Simulation summary

In7Ni3 (Im-3m) by HSE06 hybrid DFT => calculated VBM–CBM gap 0.0 eV
GeIn2Se (I-42d) by r2SCAN+rVV10 => total magnetic moment per atom 0.0 Bohr magnetons per atom